First-principles data

- Ru in P63/mmc, Y on Ru's site at the prismatic ⟨a⟩ edge dislocation, Burgers vector 1/3⟨11-20⟩, line along [0001], glide plane (1-100), one defect per 8.5 Å of line: DFT (PBEsol) dNN(Y) in the bulk 2.72 Å, Löwdin charge of Y in the bulk -0.29 e